Computed values

Compound & Case & Method & Remark & Isotropic ⁶⁹Ga hyperfine coupling [MHz] & Principal ⁶⁹Ga hyperfine value (smallest in size) [MHz] & Principal ⁶⁹Ga hyperfine value (middle in size) [MHz] & Principal ⁶⁹Ga hyperfine value (largest in size) [MHz] \\
\hline
a-InGaZnO (In:Ga:Zn = 1:3:6) & Ga atom (neighbours O at 1.78, 1.85, 1.89 and 1.89 Å; nearest metal Zn at 3.06 Å; 3.43 Å from the defect) at an O vacancy holding one H (charge 0; as H on metal; the missing O was bonded to 2 Ga and 2 Zn; nearest metals Zn at 1.8 Å, Zn at 2.2 Å, Ga at 2.7 Å, Ga at 3.1 Å and Ga at 3.4 Å) & LAK on r2SCAN geometries & not checked against measurements; a learned potential made the glass; the isotropic part lacks core polarization; this form is never the stable one in HSE06 & 44.0 & 41.7 & 42.2 & 48.1 \\
amorphous Ga-Zn-O with Ga:Zn = 5:1 & Ga atom (neighbours O at 1.79, 1.84 and 1.90 Å; nearest metal Ga at 2.66 Å; 2.11 Å from the defect) with the most spin in its sphere at an O vacancy (charge +1; the missing O was bonded to 3 Ga; nearest metals Ga at 1.9 Å, Ga at 2.1 Å, Ga at 2.4 Å, Ga at 2.4 Å and Ga at 3.2 Å) & HSE06 on r2SCAN geometries & not checked against measurements; a learned potential made the glass; this method's Ga and In couplings were 30 to 70% too small in two measured radicals; the isotropic part lacks core polarization; this form is never the stable one in HSE06 & 1094 & 1025 & 1028 & 1228 \\
amorphous In-Ga-Zn oxide (In:Ga:Zn = 1:2:1) & Ga atom (neighbours O at 1.81, 1.84, 1.85 and 1.87 Å; nearest metal Zn at 3.07 Å; 2.66 Å from the defect) at interstitial H (charge 0; as H on metal; nearest metals Ga at 1.7 Å, Ga at 2.7 Å, In at 2.9 Å, Ga at 3.0 Å and Ga at 3.1 Å) & r2SCAN & a learned potential made the glass; this method's Ga and In couplings were 30 to 70% too small in two measured radicals; the isotropic part lacks core polarization; this form is never the stable one in HSE06 & -31.0 & -28.7 & -31.7 & -32.5 \\
amorphous InGaZnO4 & Ga atom (neighbours O at 1.84, 1.84 and 1.87 Å; nearest metal Zn at 2.85 Å; 1.67 Å from the defect) with the most spin in its sphere at an O vacancy (charge +1; the missing O was bonded to 1 In, 1 Ga and 1 Zn; nearest metals Ga at 1.7 Å, Zn at 2.1 Å, In at 2.2 Å, Zn at 2.8 Å and Zn at 3.0 Å) & r2SCAN & not checked against measurements; a learned potential made the glass; this method's Ga and In couplings were 30 to 70% too small in two measured radicals; the isotropic part lacks core polarization; this form is never the stable one in HSE06 & 1624 & 1557 & 1559 & 1758 \\
amorphous In-Ga oxide (In:Ga = 1:1) & Ga atom (neighbours O at 1.83, 1.84 and 1.86 Å; nearest metal Ga at 3.09 Å; 1.74 Å from the defect) at an O vacancy (charge +1; the missing O was bonded to 1 In and 2 Ga; nearest metals Ga at 1.7 Å, In at 1.9 Å, Ga at 2.5 Å, Ga at 3.3 Å and In at 3.4 Å) & HSE06 on r2SCAN geometries & not checked against measurements; a learned potential made the glass; this method's Ga and In couplings were 30 to 70% too small in two measured radicals; the isotropic part lacks core polarization; this form is never the stable one in HSE06 & 774 & 721 & 723 & 878 \\
amorphous Ga2O3 & Ga atom (neighbours O at 1.87, 1.92, 1.92, 1.94 and 1.96 Å; nearest metal Ga at 2.84 Å; 4.3 Å from the defect) at interstitial H (charge 0; as a hydroxyl; nearest metals Ga at 2.1 Å, Ga at 2.4 Å, Ga at 2.6 Å, Ga at 2.9 Å and Ga at 3.4 Å) & HSE06 on r2SCAN geometries & not checked against measurements; a learned potential made the glass; this method's Ga and In couplings were 30 to 70% too small in two measured radicals; the isotropic part lacks core polarization; this form is never the stable one in HSE06 & 34.1 & 33.1 & 34.0 & 35.2 \\
a-InGaZnO (In:Ga:Zn = 1:3:2) & Ga atom (neighbours O at 1.82, 1.83 and 1.85 Å; nearest metal Ga at 2.91 Å; 1.92 Å from the defect) with the most spin in its sphere at an O vacancy (charge +1; the missing O was bonded to 2 Ga and 1 Zn; nearest metals Ga at 1.6 Å, Ga at 1.9 Å, Zn at 2.1 Å, Zn at 3.8 Å and Ga at 3.8 Å) & LAK on r2SCAN geometries & not checked against measurements; a learned potential made the glass; the isotropic part lacks core polarization; this form is never the stable one in HSE06 & 1116 & 1054 & 1056 & 1239 \\
amorphous In-Ga-O with In:Ga = 1:5 & Ga atom (neighbours O at 1.84, 1.86 and 1.90 Å; nearest metal Ga at 2.91 Å; 1.82 Å from the defect) with the most spin in its sphere at an O vacancy (charge +1; the missing O was bonded to 3 Ga; nearest metals Ga at 1.8 Å, Ga at 1.8 Å, Ga at 2.0 Å, Ga at 3.3 Å and Ga at 3.5 Å) & LAK on r2SCAN geometries & not checked against measurements; a learned potential made the glass; the isotropic part lacks core polarization; this form is never the stable one in HSE06 & 2263 & 2186 & 2190 & 2414 \\
a-InGaZnO (In:Ga:Zn = 2:3:1) & Ga atom (neighbours O at 1.82, 1.84 and 1.84 Å; nearest metal Ga at 3.16 Å; 1.8 Å from the defect) with the most spin in its sphere at an O vacancy (charge +1; the missing O was bonded to 1 In and 2 Ga; nearest metals Ga at 1.8 Å, In at 2.1 Å, Ga at 2.6 Å, Ga at 3.4 Å and Ga at 3.7 Å) & r2SCAN & not checked against measurements; a learned potential made the glass; this method's Ga and In couplings were 30 to 70% too small in two measured radicals; the isotropic part lacks core polarization; this form is never the stable one in HSE06 & 945 & 897 & 900 & 1039 \\
amorphous Ga-Zn-O with Ga:Zn = 2:1 & Ga atom (neighbours O at 1.86, 1.87, 1.91 and 2.11 Å; nearest metal Ga at 2.65 Å; 4.86 Å from the defect) at an O vacancy holding one H (charge 0; as H on metal; the missing O was bonded to 2 Ga and 2 Zn; nearest metals Zn at 1.7 Å, Ga at 2.1 Å, Zn at 2.4 Å, Ga at 2.5 Å and Ga at 3.5 Å) & LAK on r2SCAN geometries & not checked against measurements; a learned potential made the glass; the isotropic part lacks core polarization; this form is never the stable one in HSE06 & 826 & 793 & 802 & 884 \\
amorphous Ga-Zn-O with Ga:Zn = 1:1 & Ga atom (neighbours O at 1.83, 1.91 and 2.01 Å; nearest metal Ga at 2.72 Å; 1.63 Å from the defect) with the most spin in its sphere at an O vacancy (charge +1; the missing O was bonded to 2 Ga and 1 Zn; nearest metals Ga at 1.6 Å, Ga at 1.8 Å, Zn at 2.5 Å, Ga at 3.0 Å and Zn at 3.3 Å) & LAK on r2SCAN geometries & not checked against measurements; a learned potential made the glass; the isotropic part lacks core polarization; this form is never the stable one in HSE06 & 2167 & 2101 & 2104 & 2297 \\
a-InGaZnO (In:Ga:Zn = 2:2:1) & Ga atom (neighbours O at 1.87, 1.88, 1.88 and 1.88 Å; H at 1.92 Å; nearest metal Zn at 3.02 Å; 1.92 Å from the defect) at interstitial H (charge 0; as H on metal; nearest metals Zn at 1.7 Å, Ga at 1.9 Å, In at 2.9 Å, Ga at 3.1 Å and In at 3.1 Å) & HSE06 on r2SCAN geometries & a learned potential made the glass; the structure isn't a minimum in HSE06; this method's Ga and In couplings were 30 to 70% too small in two measured radicals; the isotropic part lacks core polarization; this form is never the stable one in HSE06 & -123 & -110 & -128 & -132 \\
a-InGaZnO (In:Ga:Zn = 1:1:4) & Ga atom (neighbours O at 1.81, 1.83 and 1.85 Å; nearest metal Zn at 2.80 Å; 1.88 Å from the defect) with the most spin in its sphere at an O vacancy (charge +1; the missing O was bonded to 1 Ga and 2 Zn; nearest metals Zn at 1.8 Å, Ga at 1.9 Å, Zn at 2.3 Å, Zn at 3.5 Å and Zn at 3.6 Å) & r2SCAN & not checked against measurements; a learned potential made the glass; this method's Ga and In couplings were 30 to 70% too small in two measured radicals; the isotropic part lacks core polarization; this form is never the stable one in HSE06 & 949 & 890 & 894 & 1062 \\
a-InGaZnO (In:Ga:Zn = 2:1:1) & Ga atom (neighbours O at 1.87, 1.89, 1.90 and 1.92 Å; nearest metal In at 3.06 Å; 1.97 Å from the defect) at an O vacancy (charge +1; the missing O was bonded to 1 In, 1 Ga and 1 Zn; nearest metals Zn at 1.7 Å, Ga at 2.0 Å, In at 2.2 Å, Ga at 2.8 Å and Zn at 3.5 Å) & LAK on r2SCAN geometries & not checked against measurements; a learned potential made the glass; it may ionize in a larger cell; the isotropic part lacks core polarization; this form is never the stable one in HSE06 & 57.0 & 48.0 & 49.0 & 74.0 \\
a-InGaZnO (In:Ga:Zn = 4:2:3) & Ga atom (neighbours O at 1.82, 1.85 and 1.87 Å; nearest metal In at 3.10 Å; 1.72 Å from the defect) with the most spin in its sphere at an O vacancy (charge +1; the missing O was bonded to 1 In, 1 Ga and 1 Zn; nearest metals Ga at 1.7 Å, In at 2.3 Å, Zn at 2.4 Å, In at 2.9 Å and Zn at 3.2 Å) & r2SCAN & not checked against measurements; a learned potential made the glass; it may ionize in a larger cell; this method's Ga and In couplings were 30 to 70% too small in two measured radicals; the isotropic part lacks core polarization; this form is never the stable one in HSE06 & 1706 & 1644 & 1647 & 1826 \\
amorphous Ga-Zn oxide (Ga:Zn = 1:2) & Ga atom (neighbours O at 1.85, 1.86 and 1.87 Å; nearest metal Zn at 2.56 Å; 2.63 Å from the defect) with the most spin in its sphere at an O vacancy holding one H (charge 0; as H on metal; the missing O was bonded to 1 Ga and 2 Zn; nearest metals Zn at 1.4 Å, Zn at 2.0 Å, Ga at 2.6 Å, Ga at 3.2 Å and Zn at 3.5 Å) & r2SCAN & not checked against measurements; a learned potential made the glass; this method's Ga and In couplings were 30 to 70% too small in two measured radicals; the isotropic part lacks core polarization; this form is never the stable one in HSE06 & 1374 & 1307 & 1313 & 1503 \\